First-principles data

When the (010) surface of Ge2STe (space group Cm) (4.0 Å film) is calculated with DFT-r2SCAN (remark: doubtful: it includes the strain energy of another functional's geometry), the surface energy is 0.19 J/m2.